BaBe2As2 (I4/mmm) / r²SCAN / dNN(Be–As) 2.34 angstrom / dNN(Ba–As) 3.39 angstrom
Sc4Pd2CuAu (R-3m) / r²SCAN / dNN(Sc–Pd) 2.79 angstrom / dNN(Sc–Cu) 2.81 angstrom / dNN(Sc–Au) 2.88 angstrom
Sc3Pd5Zn (P63/mcm) / r²SCAN / dNN(Sc–Pd) 2.66 angstrom / minimum Pd–Pd interatomic distance 2.75 angstrom / dNN(Pd–Zn) 2.75 angstrom
LaIn3 (P63/mmc) / r²SCAN / minimum In–In interatomic distance 3.13 angstrom / dNN(La–In) 3.31 angstrom
PdAgAu6 (Amm2) / r²SCAN / minimum Au–Au interatomic distance 2.84 angstrom / dNN(Ag–Au) 2.87 angstrom / dNN(Pd–Au) 2.87 angstrom
VOF2 (vanadium(IV) oxyfluoride) (P1) / r2SCAN+U / dNN(V–O) 1.63 angstrom / dNN(V–F) 1.89 angstrom
TlPuHF6 (P1) / r²SCAN / dNN(H–F) 1.09 angstrom / dNN(Pu–F) 2.12 angstrom / dNN(Tl–F) 2.67 angstrom
Sr2Pt3CuSb4 (P-4m2) / r²SCAN / dNN(Pt–Sb) 2.65 angstrom / dNN(Cu–Sb) 2.70 angstrom / dNN(Sr–Pt) 3.47 angstrom
Tl3Mg2NiF9 (P-3m1) / r2SCAN+U / dNN(Mg–F) 2.03 angstrom / dNN(Ni–F) 2.05 angstrom / dNN(Tl–F) 2.87 angstrom
BaAu2In2 (Pnma) / r²SCAN / dNN(Au–In) 2.74 angstrom / dNN(Ba–Au) 3.28 angstrom
K3TlTe2 (Ibam) / r2SCAN+rVV10 / dNN(K–Te) 3.42 angstrom / dNN(Tl–Te) 3.43 angstrom
Cu5Ga3 (Cmcm) / r²SCAN / dNN(Cu–Ga) 2.46 angstrom / minimum Cu–Cu interatomic distance 2.56 angstrom